Computed values

Q: What does HSE give for an As vacancy near the interface of pseudomorphic In0.5Al0.5As on In0.5Ga0.5As(001) (9.5 Å into the In0.5Ga0.5As from interface 2, at a site bonded to 2 Ga + 2 In) (remark: one site in one model; one charge is only metastable; this method missed its lab check)?
A: The vertical level above valence band of In0.5Ga0.5As (charge +1 to 0) is 1.21 eV, the relaxation energy after the vertical transition (charge +1 to 0) is 0.43 eV, the vertical level above valence band of In0.5Ga0.5As (charge 0 to +1) is 0.37 eV, the relaxation energy after the vertical transition (charge 0 to +1) is 0.41 eV and the mass-weighted displacement ΔQ between the charge states (+1/0) is 6.0 amu^½ Å.

Q: What does HSE give for an As vacancy near the As-terminated In0.5Ga0.5As(001)/Al2O3 interface (6.8 Å into the In0.5Ga0.5As from interface 1, the upper As-terminated (001) face of In0.5Ga0.5As against Al2O3, at a site bonded to 2 Ga + 2 In) (remark: one site in one model; one charge is only metastable; this method missed its lab check)?
A: The vertical level above valence band of In0.5Ga0.5As (charge 0 to +1) is 0.30 eV, the relaxation energy after the vertical transition (charge 0 to +1) is 0.46 eV and the mass-weighted displacement ΔQ between the charge states (+1/0) is 5.9 amu^½ Å.